α-cristobalite SiO2(101) slab bearing 4.9 single silanols (≡Si-OH) per square nanometer of surface, band of the Si-O stretch of OH bonded to Hf and Si (one mode per cell) at the reacting site after the step O-H* + HfCp(NMe2)3 → O-Hf(NMe2)3* + CpH, cell area 1.6 nm² by r2SCAN+rVV10 (remark: the product may have lower forms) -> mean length of the bonds involved in the stretch 1.653 angstrom, Cartesian spring constant between the bonded atoms along the internuclear axis 22.0 eV/Å²